Simulation summary

Within r²SCAN, Mg replacing Si at the C-core Frank partial of vacancy type in hexagonal SiC [P6_3mc] (4H, 1/4[0001] Burgers vector, ⟨11-20⟩ line, (0001) fault, lowest core configuration found, one defect per 12.3 Å of dislocation line) (remark: not checked against measurements) is found to have a transition level above the bulk valence band (+1/0, at the core) of 0.92 eV, a transition level above the bulk valence band (0/-1, at the core) of 1.16 eV, a transition level above the bulk valence band (+1/0, in the bulk) of 0.06 eV, a transition level above the bulk valence band (0/-1, in the bulk) of 0.43 eV and a transition level above the bulk valence band (-1/-2, in the bulk) of 0.89 eV.
Within HSE06 on r2SCAN geometries, chromium on the aluminum sublattice at a threading mixed dislocation with b = 1/3⟨11-23⟩ in hexagonal AlN [P6_3mc] (b = (1/3)⟨11-23⟩, u = [0001], gliding on (1-100), lowest-energy core of those found, linear defect density 1/(10.0 Å)) (remark: not checked against measurements) is found to have a transition level above the bulk valence band (0/-1, in the bulk) of 3.58 eV and a transition level above the bulk valence band (-1/-2, in the bulk) of 5.11 eV.
Within HSE06 on r2SCAN geometries, interstitial lithium at the 90° Shockley partial with an arsenic core in cubic GaAs [F-43m] (Burgers vector 1/6⟨112⟩, line along ⟨110⟩, glide plane (111), core structure: glide set, with the double-period reconstruction, one defect per 16.0 Å of line) (remark: not checked against measurements; includes the potential of a charged line, which depends on the cell) is found to have a transition level above the bulk valence band (+1/-3, at the core) of 0.59 eV.
Within r²SCAN, silver replacing germanium at the Shockley partial of 90° character in cubic Ge [Fd-3m] (Burgers vector 1/6⟨112⟩, line along ⟨110⟩, glide plane (111), core structure: glide set, with the single-period reconstruction, one defect per 16.1 Å of line) (remark: not checked against measurements) is found to have a transition level above the bulk valence band (0/-1, at the core) of 0.12 eV, a transition level above the bulk valence band (+1/0, in the bulk) of 0.04 eV and a transition level above the bulk valence band (0/-1, in the bulk) of 0.13 eV.
Interstitial lithium at the 30° Shockley partial with an phosphorus core in cubic InP [F-43m] (Burgers vector 1/6⟨112⟩, line along ⟨110⟩, glide plane (111), core structure: glide set, with its core atoms paired along the line, one defect per 16.7 Å of line) was studied in HSE06 on r2SCAN geometries (remark: not checked against measurements; includes the potential of a charged line, which depends on the cell), where its transition level above the bulk valence band (+1/-1, at the core) equals 0.83 eV.
Rhenium replacing silicon at the Shockley partial of 30° character in cubic Si [Fd-3m] (Burgers vector 1/6⟨112⟩, line along ⟨110⟩, glide plane (111), core structure: glide set, with its core atoms paired along the line, one defect per 15.4 Å of line) was studied in r²SCAN (remark: not checked against measurements), where its transition level above the bulk valence band (0/-1, at the core) equals 0.26 eV and its transition level above the bulk valence band (0/-1, in the bulk) equals 0.21 eV.
Within r²SCAN, S on Zn's site at the perfect screw dislocation in ZnS [F-43m] (Burgers vector 1/2⟨110⟩, line along ⟨110⟩, core structure: shuffle set, in the middle of a six-membered ring, one defect per 15.2 Å of line) (remark: not checked against measurements) is found to have a transition level above the bulk valence band (+1/0, at the core) of 0.16 eV, a transition level above the bulk valence band (0/-2, at the core) of 1.13 eV, a transition level above the bulk valence band (+1/0, in the bulk) of 0.29 eV, a transition level above the bulk valence band (0/-1, in the bulk) of 1.50 eV and a transition level above the bulk valence band (-1/-2, in the bulk) of 1.82 eV.